Simulation summary

When the gas-phase dissociative ionization e⁻ + ZnEt(OMe) → ZnEt + OCH3⁺ (rearranged) + 2 e⁻ is calculated with ωB97M-V//ωB97X-D3(BJ) (remark: not checked against measurements), the thermochemical threshold at 0 K is 10.79 eV.
When the gas-phase electron-impact dissociative ionization Fe(CO)2(NO) + e⁻ → CO⁺ + Fe(CO)(NO) + 2e⁻ is calculated with B2GP-PLYP-D3(BJ)//ωB97X-D3(BJ) (remark: not checked against measurements), the thermochemical threshold at 0 K is 15.44 eV.
When the gas-phase dissociative electron attachment e⁻ + GeMe3Br → GeMe2Br + CH3⁻ is calculated with B2GP-PLYP-D3(BJ)//ωB97X-D3(BJ) (remark: not checked against measurements), the thermochemical threshold at 0 K is 3.39 eV.
We ran CCSD(T)//ωB97X-D3(BJ) on the gas-phase dissociative electron attachment e⁻ + LaCl2(OMe) → LaCl(OMe) + Cl⁻ (remark: not checked against measurements) and found that its thermochemical threshold at 0 K is 1.75 eV.
When the VBr⁺ + Br + 2e⁻ channel in electron ionization of gaseous VBr2 is calculated with B2GP-PLYP-D3(BJ)//ωB97X-D3(BJ) (remark: not checked against measurements), the thermochemical threshold at 0 K is 11.46 eV.
We ran B2GP-PLYP-D3(BJ)//ωB97X-D3(BJ) on the gas-phase dissociative ionization e⁻ + InMe2(NSi2H6) → InMe(NSi2H6)⁺ + CH3 + 2 e⁻ (remark: not checked against measurements) and found that its thermochemical threshold at 0 K is 8.92 eV.
We ran CCSD(T)//ωB97X-D3(BJ) on the Cl⁻ + Se(SH)⁺ ion-pair channel of gas-phase SeCl(SH) under electron impact (remark: not checked against measurements; a ground state's spin is unsure) and found that its thermochemical threshold at 0 K is 7.93 eV.
We ran B2GP-PLYP-D3(BJ)//ωB97X-D3(BJ) on the Cl⁻ + NF2⁺ ion-pair channel of gas-phase NF2Cl under electron impact (remark: not checked against measurements) and found that its thermochemical threshold at 0 K is 9.50 eV.